Computed values

SevenNet-0 (machine-learned potential) gives Al3 Ce1 Fe2 (space group P6/mmm) (remark: not the ground state) a formation energy of -0.4 eV/atom. r2SCAN meta-GGA predicts that MgCd3Nb4Bi4 (space group Amm2) has a formation energy of 0.0 eV/atom.